## VRhGe (space group F-43m)
DFT-r2SCAN results
formation energy: -0.5 eV atom⁻¹

## tetragonal ScNi2Si2 (space group I4/mmm, no. 139)
DFT-r2SCAN results
V/N: 14 Å^3/atom